Compound  Case  Method  Remark  (+2/0) charge transition level above the VBM of monolayer WSe2 [eV]
an O vacancy near the interface of amorphous Al2O3 on monolayer WSe2  1.7 Å into the amorphous Al2O3 from interface 1, at a site bonded to 3 Al  HISS  one site in one model; not converged with the cell's size; a lower structure may be missing; the same calculation in HSE06 missed its lab check  0.23